Computed values

a learned potential, harmonic, on a structure that the potential relaxed and DFT didn't predicts that TeSeO<sub>4</sub> (space group P1) has a lowest optical phonon at Γ (negative if imaginary) by a learned potential of 43 cm⁻¹, a highest phonon at Γ without the LO shift by a learned potential of 950 cm⁻¹, a lowest phonon among the waves that double the cell (negative if imaginary) by a learned potential of -610 cm⁻¹, a most imaginary phonon (negative, or 0 if there is none) by a learned potential of -610 cm⁻¹ and a top of the phonon spectrum by a learned potential of 1082 cm⁻¹.
a learned potential, harmonic, on a structure that the potential relaxed and DFT didn't gives Ta<sub>2</sub>NiH<sub>2</sub> (space group I4cm) (element: H) a lowest optical phonon at Γ (negative if imaginary) by a learned potential of 85 cm⁻¹, a highest phonon at Γ without the LO shift by a learned potential of 1380 cm⁻¹, a lowest phonon among the waves that double the cell (negative if imaginary) by a learned potential of 65 cm⁻¹, a most imaginary phonon (negative, or 0 if there is none) by a learned potential of 0 cm⁻¹, a top of the phonon spectrum by a learned potential of 1380 cm⁻¹ and a mean phonon frequency by a learned potential of 575 cm⁻¹.